Simulation summary

Task: estimate the r2SCAN meta-GGA result for Cs₂TlYbF₆ in Fm-3m.
Answer: m*_DOS (electrons) 17 m0, effective density of states in the conduction band at 300 K 1.8e+21 cm⁻³, gap to the next-higher conduction band in the same spin channel 3.92 eV, E_CBM(opposite spin) − E_CBM 3.94 eV, effective mass of holes 2.6 m0 and hole density-of-states effective mass 2.9 m0

Q: What does r2SCAN meta-GGA give for Ca₃Pd₂Pt in P4/mmm?
A: The calcium 3d density of states at the Fermi energy per eV per calcium atom is 0.20, the palladium 4d density of states at the Fermi energy per eV per palladium atom is 0.13 and the platinum 5d density of states at the Fermi energy per eV per platinum atom is 0.092.

Task: estimate the r²SCAN+U+rVV10 result for VOBr (vanadium(III) oxybromide) in Pmmn.
Answer: largest sphere-integrated spin magnetic moment 1.52 μB

Task: estimate the r²SCAN+U shifted to the HSE06 gap result for huntite-type neodymium ferroborate.
Answer: no(589 nm) 2.01 and refractive index along the c axis at 589 nm 1.92

Task: estimate the HSE06 hybrid DFT result for Cr4OF11 in P1.
Answer: max abs(m) in Cr atomic spheres 2.43 μB and max abs(m) in O atomic spheres 0.50 μB

Q: What does r2SCAN meta-GGA give for MnFe₈ in I4/mmm?
A: The manganese 3d density of states at the Fermi energy per eV per manganese atom is 0.51 and the iron 3d density of states at the Fermi energy per eV per iron atom is 0.61.

Task: estimate the r2SCAN meta-GGA result for Ta₂Ni₉Zn in P4/mmm.
Answer: ⟨V_Bader⟩(Ta) 12.3 Å³, ⟨V_Bader⟩(Ni) 11.6 Å³ and ⟨V_Bader⟩(Zn) 10.8 Å³

Task: estimate the r²SCAN+U+rVV10 shifted to the HSE06 gap result for Ni(UO₂)₂(PO₄)₂·12H₂O in P-1.
Answer: direct absorption edge (α = 1 μm⁻¹) 4.94 eV, computed absorption onset relative to the band gap 0.71 eV, direct absorption edge (α = 10 μm⁻¹) 5.16 eV, α at 589 nm (direct transitions only) 0.00 per μm and theoretical maximum power conversion efficiency of a 0.5 μm thick solar cell from direct absorption 0.0 %

Task: estimate the r2SCAN meta-GGA result for Ba₅Pt₂In in I4/mcm.
Answer: shear modulus μ 10.3 GPa, Young's modulus 27.4 GPa, Poisson coefficient 0.33, volumetric mass density 6.58 g/cm^3, bulk modulus B 26.6 GPa and elastic anisotropy (universal index) 0.51

Q: What does r2SCAN meta-GGA give for La₃Mg₂Pt₂AuIn in Amm2?
A: The electron occupation of the 5d subshell per lanthanum atom is 2.3, the band center ε_5d − EF of occupied La states is -2.32 eV, the electron occupation of the 4f subshell per lanthanum atom is 0.2, the band center ε_4f − EF of occupied La states is -1.91 eV, the electron occupation of the 5d subshell per platinum atom is 9.0 and the band center ε_5d − EF of occupied Pt states is -3.33 eV.

Q: What does r2SCAN meta-GGA give for MgZrPtZn in F-43m?
A: The unscreened free-carrier plasma energy ħω_p is 3.17 eV, the lowest plasmon energy is 13.75 eV, the solar absorptivity of the opaque material is 46 %, the light transmittance τv of a 10 nm layer is 26 % and the absorptive part ε2 of the interband dielectric function averaged from 800 to 2500 nm is 33.

Task: estimate the r2SCAN meta-GGA result for VCoPd in C2/m.
Answer: bulk elastic modulus 204 GPa

Q: What does r2SCAN meta-GGA give for Mn₂FeNi in I-4m2?
A: The Im ε_inter at ħω = 3 eV is 24 and the Im ε_inter at ħω = 5 eV is 7.1.

Q: What does r2SCAN meta-GGA give for Th₂CuC₂ in I4/mmm?
A: The absolute value of the nuclear quadrupole coupling constant of copper is 52.8 MHz, the frequency of the uppermost Cu NQR line is 26.4 MHz, the electric field gradient Vzz at C is 0.33 ×10²¹ V/m² and the EFG asymmetry parameter η at the C site is 0.00.

Q: What does r2SCAN meta-GGA give for TiTa₂Nb in F-43m?
A: The Im ε_inter at ħω = 3 eV is 17 and the Im ε_inter at ħω = 5 eV is 20.

Task: estimate the r2SCAN meta-GGA result for Mg₂PtGe₂ in C2/m.
Answer: single-crystal elastic constant C11 157 GPa, single-crystal elastic constant C12 52.4 GPa, single-crystal elastic constant C13 82.9 GPa, single-crystal elastic constant C22 138 GPa, single-crystal elastic constant C23 74.6 GPa and single-crystal elastic constant C33 102 GPa

Task: estimate the r2SCAN meta-GGA result for MgCuIn₂ in Cmcm.
Answer: absolute value of the nuclear quadrupole coupling constant of copper 2.59 MHz, frequency of the uppermost Cu NQR line 1.41 MHz, electric field gradient Vzz at In 3.73 ×10²¹ V/m², EFG asymmetry parameter η at the In site 0.62, absolute value of the nuclear quadrupole coupling constant of indium 69.6 MHz and frequency of the uppermost In NQR line 11.2 MHz

Q: What does r2SCAN meta-GGA give for Mn₂RhSi in F-43m?
A: The position of the reflectivity dip is 690 nm and the minimum reflectance of the dip is 48 %.

Q: What does r²SCAN+rVV10 shifted to the HSE06 gap give for C₂₀H₁₀F₂N₂O₂ in P-1?
A: The direct absorption edge (α = 1 μm⁻¹) is 3.82 eV, the computed absorption onset relative to the band gap is 0.07 eV, the direct absorption edge (α = 10 μm⁻¹) is 3.84 eV, the α at 589 nm (direct transitions only) is 0.00 per μm and the theoretical maximum power conversion efficiency of a 0.5 μm thick solar cell from direct absorption is 0.2 %.

Q: What does r²SCAN+U+rVV10 give for Sn2VI6 in C2/m?
A: The atomic volume is 38 Å^3/atom.

Task: estimate the r2SCAN meta-GGA result for NaLiSnO3 in C2/m.
Answer: effective hole mass parallel to b 4.9 m0, mh* (12° from a) 5.1 m0 and hole effective mass at 12° from the normal to the ab plane 9.3 m0

Task: estimate the r2SCAN meta-GGA result for BaRh2P4 in I4/mmm.
Answer: CIE 1976 lightness 71, a* value 0.00, b* coordinate in CIELAB colour space 9 and CIELAB chroma 9

Task: estimate the r2SCAN meta-GGA result for Sc₂Co₅GeB₂ in P4/mbm.
Answer: D(EF) 0.26 per eV per atom

Q: What does r2SCAN meta-GGA give for Li₃AtBr₂ in Cc?
A: The r2SCAN-calculated gap in the absence of spin-orbit effects is 4.31 eV.